First-principles data

r2SCAN with HSE06 band edges predicts that Mg on Ga's site in SrLaGaO4 (I4mm) (remark: further charges may be stable) has a FWHM at 300 K of the luminescence from electron capture by a centre of charge 0 of 0.55 eV.

HSE gives Sn migration by the interstitial mechanism in GaP (F-43m) (zinc-blende, charge +2) a barrier to long-range migration in three dimensions of 1.35 eV.

r²SCAN gives the (001) facet of copper(II) hexafluorotitanate (P1̄) (top layer half a plane of Cu, then 3 F, from the bulk band edges) an electron affinity (EA) of 7.17 eV.

HSE gives the (010) facet of TaMoO₄ (Cmmm) (top layer O, then TaMoO₂, from the bulk band edges) an electron affinity (EA) of 3.97 eV.

r²SCAN gives the Al-C pair (AlSi–CN) in disilicon dinitride oxide (Cmc2₁) (remark: the host may rearrange around Al_Si–C_N(+2)) a (2+/0) CTL above the VBM of 0.15 eV.

r²SCAN gives arsenic dissolved at low concentration in C38-type manganese aluminum germanide (remark: it replaces Ge) a dissolution energy at saturation of 0.82 eV and a volume change of the host lattice of 2.4 Å³ per solute atom.

r²SCAN gives the (100) facet of half-Heusler MnNiSb (top layer half a plane of Ni, then MnSb) an out-of-plane displacement of outer nickel atoms (positive away from the slab centre) of -0.27 Å.

r2SCAN+rVV10 predicts that SrCu (R3̄m) has an average volume per atom of 30.6 Å³ per atom.

r²SCAN predicts that a random alloy of Ge0.381Ti0.619O2 (P42/mnm) has an average volume per atom of 10.0 Å³ per atom.

r2SCAN+rVV10 with HSE06 band edges gives Ag on the Zn site (AgZn) in AgZn₂AlTe₄ (I4̄2m) a (0/-) CTL above the VBM of 0.17 eV and a (0/-) CTL below the CBM of 1.91 eV.

r²SCAN predicts that the (101̄0) facet of BaNbS₃ (P6₃/mmc) (top layer BaS, then 2 S) has a work function φ of 3.35 eV.

Experiment gives Zr3N4 (I-43d) a density of 7.15 g/cm³ (cubic (c-Zr3N4)). r²SCAN gives c-zirconium(IV) nitride a distance to the convex hull of 61 meV per atom, a cohesion energy of 6.92 eV per atom and a mass per unit volume of 7.04 g/cm^3.

HSE predicts that the Al-In pair (AlHf–InHf) in baddeleyite-type hafnium oxide (remark: the host may rearrange around Al_Hf–In_Hf(0)) has a metastable (0/-) CTL above the VBM of 1.89 eV and a metastable (0/-) CTL below the CBM of 3.80 eV.

r²SCAN gives the (010) facet of MnSi₄P₄ (P1) (top layer Si, then P) a work function φ of 4.68 eV.

r2SCAN+rVV10 gives a neutral vacant Te site (VTe) in ordered Mg₀.₂₅Hg₀.₅Cd₀.₂₅Te (I4̄2m) (Te-rich) a change in net magnetisation of 0.0 Bohr magnetons.

r²SCAN predicts that the (010) facet of Ti₃SiO (Cmcm) (top layer half a plane of O, then Ti) has a tensile surface stress τ averaged over in-plane directions of -0.4 N/m.